Computed values

Task: estimate the r2SCAN+rVV10 result for H2O adsorbed on a full inhibitor layer of butylphosphonic acid (bound by BuPO3H2 → PC4H10O3* + ½ H2; 5.6 per nm²) on clean (100) surface of TiN (surface cell area 1.78 nm²) (remark: its electronic state is in doubt).
Answer: shortest distance from the molecule's H to the surface's C 2.49 Å and net Bader charge of the adsorbed molecule 0.00 e